Within rev-vdW-DF2, N₄Sc₃Zr₂ (P-3m1) is found to have a computed band gap of 0.00 eV. MgO₂Zn (P3m1) was studied in B3LYP, where its computed band gap equals 3.85 eV. Experiment gives Mg0.5Zn0.5O (alloy) a band gap of 4.5 eV (film, metastable solid solution). Within r²SCAN, Al₂CoY (Cmcm) is found to have a width of the hyperbolic range of photon energy of 0.00 eV, a chroma C* of 2, a lightness L* of 77, a redness a* of 1, a yellowness b* of -2 and a least plasma energy over polarisations of 2.95 eV. HgTl2In (Cmmm) was studied in r²SCAN, where its formation energy equals 0.02 eV per atom.